First-principles data

Calculations on an intermediate of the gas-phase ligand exchange RhCl(CO)2 + SiH2Cl2 → RhH(CO)2 + SiHCl3 (singlet, whose only reacting bonds are the old Rh-Cl and the new Rh-H) with PW6B95-D3(BJ)//ωB97X-D3(BJ) (remark: not checked against measurements) yield an enthalpy relative to the separated reactants at 298 K of -83.7 kJ mol⁻¹.
With r²SCAN-D4//ωB97X-D3(BJ), we obtain for the reactant complex of the gas-phase ligand exchange Ru(EtCp)(dmpd) + AlH3 → RuH(dmpd) + AlH2(EtCp) (singlet; dmpd: 2,4-dimethylpentadienyl) (remark: not checked against measurements) an enthalpy relative to the separated reactants at 298 K of -81.1 kJ mol⁻¹.
With r²SCAN-D4//ωB97X-D3(BJ), we obtain for the post-reaction complex of the ligand exchange MoCl5 + AlI3 → MoCl4I + AlClI2 in the gas phase (doublet state) (remark: not checked against measurements) an enthalpy relative to the separated reactants at 298 K of -111.4 kJ mol⁻¹.
With r²SCAN-D4//ωB97X-D3(BJ), we obtain for an intermediate of the gas-phase ligand exchange Ru(dmpd)2 + Al(CH3)3 → Ru(dmpd)(CH3) + Al(dmpd)(CH3)2 (singlet, with both the old and the new bonds; dmpd: 2,4-dimethylpentadienyl) (remark: not checked against measurements) an enthalpy relative to the separated reactants at 298 K of -25.0 kJ mol⁻¹.
Calculations on an intermediate of the gas-phase ligand exchange Nb(N(CH3)2)5 + AlH3 → NbH(N(CH3)2)4 + AlH2(N(CH3)2) (on the singlet surface, new bonds made with the old ones still present) with PBE0-D3(BJ)//ωB97X-D3(BJ) (remark: not checked against measurements) yield an enthalpy relative to the separated reactants at 298 K of -158.2 kJ mol⁻¹.
With PBE0-D3(BJ)//ωB97X-D3(BJ), we obtain for the reactant adduct in the vapor-phase ligand-exchange step MoOCl3 + AlH(CH3)2 → MoH(O)Cl2 + Al(CH3)2Cl (doublet state) (remark: not checked against measurements) an enthalpy relative to the separated reactants at 298 K of -137.1 kJ mol⁻¹.
With r²SCAN-D4//ωB97X-D3(BJ), we obtain for the product complex of the gas-phase silylation MoO2F2 + SiHCl3 → MoO2(SiCl3)F + HF (singlet) (remark: not checked against measurements) an enthalpy relative to the separated reactants at 298 K of 93.7 kJ mol⁻¹.
With r²SCAN-D4//ωB97X-D3(BJ), we obtain for an intermediate of the gas-phase abstraction Ta(CH3)3Cl2 + SiH3 → Ta(CH3)3Cl + SiH3Cl (doublet, with both the old and the new bonds) (remark: not checked against measurements; strong spin-orbit coupling is left out) an enthalpy relative to the separated reactants at 298 K of -16.8 kJ mol⁻¹.
With r²SCAN-D4//ωB97X-D3(BJ), we obtain for the reactant complex of the gas-phase ligand exchange TaF5 + SiH2Cl2 → TaHF4 + SiHCl2F (singlet) (remark: not checked against measurements) an enthalpy relative to the separated reactants at 298 K of -28.4 kJ mol⁻¹.
Calculations on the reactant complex of the gas-phase reaction Al(CH3CH(CH3)O)(CH3)2 + Si(OH)(OSiH3)3 → Al(OSi(OSiH3)3)(CH3CH(CH3)O)(CH3) + CH4 (singlet; second reactant: a molecular model of a lone silanol; surface modeled: silica) with PBE0-D3(BJ)//ωB97X-D3(BJ) (remark: not checked against measurements) yield an enthalpy relative to the separated reactants at 298 K of -93.7 kJ mol⁻¹.
With PBE0-D3(BJ)//ωB97X-D3(BJ), we obtain for the reactant complex of the gas-phase reaction Hf(CH3O)3Cp + HOSiH2OSiH2OH → Hf(OSiH2OSiH2OH)(CH3O)2Cp + CH3OH (singlet; path: direct proton transfer from the second OH; second reactant: a molecular model of a pair of neighbouring silanols; surface modeled: silica) (remark: not checked against measurements) an enthalpy relative to the separated reactants at 298 K of -64.7 kJ mol⁻¹.
With ωB97M-V//ωB97X-D3(BJ), we obtain for the reactant complex of the gas-phase addition WOF4 + N2H4 → W(NH2NH)(OH)F4 (singlet) (remark: not checked against measurements) an enthalpy relative to the separated reactants at 298 K of -78.9 kJ mol⁻¹.
With ωB97M-V//ωB97X-D3(BJ), we obtain for the reactant complex of the gas-phase ligand exchange Al(CH3CH(CH3)O)(CH3)2 + BH3 → AlH(CH3)2 + BH2OCH(CH3)2 (singlet) (remark: not checked against measurements) an enthalpy relative to the separated reactants at 298 K of -122.5 kJ mol⁻¹.
Calculations on the post-reaction complex of the ligand exchange PtF6 + BH3 → PtHF5 + BH2F in the gas phase (S = 1) with PBE0-D3(BJ)//ωB97X-D3(BJ) (remark: not checked against measurements; strong spin-orbit coupling is left out) yield an enthalpy relative to the separated reactants at 298 K of -283.3 kJ mol⁻¹.
Calculations on the product complex of the gas-phase protolysis Rh(MeCp)(chd) + HCl → Rh(chd)Cl + MeCpH (singlet; MeCpH: 1-methylcyclopentadiene, chd: 1,3-cyclohexadiene) with r²SCAN-D4//ωB97X-D3(BJ) (remark: not checked against measurements) yield an enthalpy relative to the separated reactants at 298 K of -28.8 kJ mol⁻¹.
With PW6B95-D3(BJ)//ωB97X-D3(BJ), we obtain for the product complex of the gas-phase reaction Ru(EtCp)(dmpd) + SiH(NH2)3 → RuH(dmpd) + Si(NH2)3(cyclo[C(CH2CH3)CHCHCHCH]) (singlet; second reactant: a molecular model of a hydride on nitride; surface modeled: silicon nitride; dmpd: 2,4-dimethylpentadienyl) (remark: not checked against measurements) an enthalpy relative to the separated reactants at 298 K of 88.7 kJ mol⁻¹.